Crystal; System; Method; Remark; Result
OH-terminated amorphous HfO2 (6.7 OH nm⁻²); "reaction O-H* + Hf(MeCp)2Me2 → O-Hf(MeCp)Me2* + MeCpH (Hf(MeCp)2Me2 = dimethylbis(methylcyclopentadienyl)hafnium) at a full inhibitor layer of bis(dimethylamino)dimethylsilane (bound by SiMe2(NMe2)2 + H* → SiC4H12N* + C2H7N; 1.7 per nm²), less one molecule per cell,, 1.19 nm² supercell"; r²SCAN+rVV10; "not checked against measurements; a surface atom is drawn up, over an unknown barrier; one patch of a glass that a learned potential made"; "reaction energy to the adsorbed products, relative to the separated reactants -0.06 eV; reaction energy to the fully separated products, referenced to the separated reactants 0.78 eV"
dipolar dissociation (DD) channel e⁻ + RuO3F → F⁻ + [RuO3]⁺ + e⁻ (gas phase); -; CCSD(T)//ωB97X-D3(BJ); "not checked against measurements; some of this molecule's thresholds have a large triples correction; spin-contaminated"; thermochemical threshold at 0 K 10.38 eV
amorphous Ga-Zn oxide (Ga:Zn = 2:1); "O atom (neighbours Ga at 1.81 Å (which has 4 O), Zn at 1.91 Å (4 O), Zn at 1.96 Å (5 O); 5.08 Å from the defect) at interstitial H (charge 0; as H on metal; nearest metals Zn at 1.7 Å, Zn at 1.8 Å, Zn at 2.1 Å, Ga at 3.3 Å and Ga at 3.5 Å)"; LAK on r²SCAN geometries; "a learned potential made the glass; this form is never the stable one in HSE06"; "s-like net spin within the atom's PAW radius 0.003 electrons; p-projected spin density integrated over the atomic PAW sphere 0.072 electrons"
amorphous hydrogenated silicon with 10 at.% hydrogen content (simulated as H12Si108); reaction Si-Si + H2 → Si-H + H-Si of one molecule with one Si-Si bond, minimum from a search over such bonds; r²SCAN on r²SCAN+rVV10 geometries; "the same calculation in r2SCAN+rVV10 missed its lab check on reaction energies; a learned potential made the glass; some cells of the glass have a lower form"; product-state energy with the free molecule plus empty glass as the zero of energy (negative = more stable) -1.23 eV
gas-phase dissociative ionization e⁻ + GaMe(iPr) → Ga(iPr) + CH3⁺ + 2 e⁻; -; B2GP-PLYP-D3(BJ)//ωB97X-D3(BJ); not checked against measurements; thermochemical threshold at 0 K 11.19 eV
*CH3C(C)CC(CH)CH2 → *CH2C(C)CC(CH)CH2 + *H over Ru(10-15); -; optB88-vdW//rev-vdW-DF2; the same calculation in rev-vdW-DF2 missed its lab check; activation energy from the adsorbed reactant 0.41 eV
reaction cyclo[C(CH2CH3)CH2CH2CHCH]* → EtCpH* + H* on Al/Co-terminated CoAl(110); EtCpH: 1-ethylcyclopentadiene; RPBE//rev-vdW-DF2; not checked against measurements; reaction energy relative to isolated adsorbed species, without coadsorbate interactions -0.49 eV
the Σ43 (761)[-111] symmetric tilt grain boundary in bcc Mo; -; RPBE; the same calculation in r2SCAN missed its lab check; EGB 1.500 J/m^2
InCl3 on the bare p(2×2)-reconstructed Si(100) surface with buckled dimers; coverage 0.85 per nm², reacted: split into In (on Si) and 3 × Cl (on Si), 3 In-Cl bonds opened; r²SCAN+rVV10; "this method missed its lab check; counts from the monomer, though the vapour can be largely dimers; other products may be lower"; reactive adsorption energy from the gas (negative if exothermic) -4.73 eV
Ge substituting for Ga near the a-HfO2/a-InGa3Zn2O8 interface; 3.3 Å into the a-InGa3Zn2O8 from interface 1; TASK; "one site in one model; shallow levels aren't counted; includes a wider rearrangement of the stack"; stable charge state q for any EF in the a-InGa3Zn2O8 gap 1 e
In(OH2)⁺ + H + 2e⁻ channel in electron ionization of gaseous InH(OH2); -; PBE0-D3(BJ)//ωB97X-D3(BJ); not checked against measurements; thermochemical threshold at 0 K 7.58 eV
OH-terminated amorphous SiO2 (4.1 OH nm⁻²); "reaction [C4H12NSi]* + Ru(chd)(CO)3 → [C4H12NSi]Ru(chd)(CO)2* + CO (Ru(chd)(CO)3 = tricarbonyl(1,3-cyclohexadiene)ruthenium) at a full inhibitor layer of bis(dimethylamino)dimethylsilane (bound by SiMe2(NMe2)2 + H* → SiC4H12N* + C2H7N; 2.1 per nm²), 1.45 nm² supercell"; HSE06-D3(BJ)//r²SCAN+rVV10; "not checked against measurements; one patch of a glass that a learned potential made; the separated products may be too high; the slab has a lower form"; reaction energy to the fully separated products, referenced to the separated reactants 0.74 eV
germanium (Ge); As_Ge–P_Ge complex, global-minimum configuration found for each charge state; HSE; the pair may not be bound; "min eig(Pij), elastic dipole tensor, q = +1, EF − E_VBM = 0 (positive for expansion) -2.5 eV; elastic dipole tensor, middle principal component, q = +1, EF at VBM, positive if the defect expands the lattice -2.5 eV; P_max(q = +1, EF = E_VBM), largest eigenvalue of the elastic dipole tensor (positive = expansion) 7.1 eV"
clean TiN(100); "reaction Zr(NMe2)4 → C8H23N4Zr* + H* (by C-H scission, on the surface's metal atoms; Zr(NMe2)4 = tetrakis(dimethylamido)zirconium), 1.16 nm² supercell"; r²SCAN+rVV10; crowded by its periodic images; "dTS(C–H) of the bond cleaved in the reaction 1.53 Å; lower bound on the imaginary frequency of the transition state 1152 cm^-1; ZPE(TS) − ZPE(separated reactants) -0.04 eV"
amorphous ternary oxide containing indium and gallium in a mole ratio of 2 to 1; "O atom (bonded to 3 Ga; 2.59 Å from the defect) at interstitial H (charge -1; as a hydroxyl; nearest metals Ga at 2.3 Å, In at 2.6 Å, Ga at 2.7 Å, In at 3.0 Å and Ga at 3.5 Å)"; LAK on r²SCAN geometries; "such values missed their lab check; a learned potential made the glass; it may ionize in a larger cell; metals trap two of the electrons, and in HSE06 such forms are almost never as stable as charge +1; includes a lasting rearrangement of the glass"; C_Q(¹⁷O) 4.23 MHz
CuCl2 surface with (001) orientation; reaction Cu* + Cl* + CH3OH(g) → Cu(OCH3)* + HCl(g) at a top Cu atom (originally bonded to 4 Cl), 1.67 nm² surface cell; rev-vdW-DF2//r²SCAN+rVV10; "not checked against measurements; a lower magnetic state may exist; its electronic state is in doubt"; ΔE_rxn for the ligand-uptake step 0.25 eV